{"formula": "WCoSi", "sg": "Cmcm", "xc": "r2SCAN", "incompressibility [GPa]": 305}
{"formula": "YZnSi", "sg": "P-6m2", "xc": "r2SCAN", "incompressibility [GPa]": 92}
{"formula": "MnGaIr2O5F3", "sg": "Pmn21", "xc": "r2SCAN", "incompressibility [GPa]": 174}
{"formula": "Mg2Rh2Zn3Pb", "sg": "P63/mmc", "case": "ISPIN = 1", "xc": "r2SCAN", "incompressibility [GPa]": 78}
{"formula": "ordered ZrHg0.2Zn0.8", "sg": "R-3m", "xc": "r2SCAN", "incompressibility [GPa]": 115}
{"formula": "LaCoSb2", "sg": "P4/nmm", "xc": "PBE", "incompressibility [GPa]": 69}
{"formula": "Ni3Ga7", "sg": "Im-3m", "xc": "PBE", "incompressibility [GPa]": 101}
{"formula": "Li5Mg3MoO8F", "sg": "R3", "xc": "r2SCAN", "incompressibility [GPa]": 95}
{"formula": "LiCr2B3", "sg": "P63/mmc", "xc": "r2SCAN", "incompressibility [GPa]": 225}
{"formula": "Yb3PbB", "sg": "Pm-3m", "xc": "r2SCAN", "incompressibility [GPa]": 49}
{"formula": "WFeB", "sg": "Pnma", "xc": "r2SCAN", "incompressibility [GPa]": 286}
{"formula": "Tl4Sb2Te5", "sg": "R-3m", "xc": "r2SCAN+rVV10", "incompressibility [GPa]": 29}
{"formula": "MnSnF8", "sg": "Cmmm", "xc": "r2SCAN+rVV10", "incompressibility [GPa]": 65}
{"formula": "NaTiF5", "sg": "P21/m", "xc": "r2SCAN+rVV10", "incompressibility [GPa]": 34}
{"formula": "Na3LiBr4", "sg": "Cmc21", "xc": "PBE", "incompressibility [GPa]": 18}
{"formula": "LiRh6B", "sg": "R-3", "xc": "r2SCAN", "incompressibility [GPa]": 215}